compound & symmetry & theory & lattice constant a [Å] & lattice constant b [Å] & lattice constant c [Å] & density [g/cm³] & mean distance to the nearest neighbour [Å] & shortest distance from Si to its first shell of neighbours [Å] & measured \\
\hline
SiO$_2$ & #56 & r2SCAN meta-GGA & 4.714 & 8.065 & 8.588 & 2.445 & 1.608 & 1.601 & SiO2 (hexagonal): density 2650 kg/m³ (298 K) \\